Calculated properties

* NbRh4Sb [I4/mmm]: DFT (r2SCAN) total magnetic moment per atom 0.00 μB/atom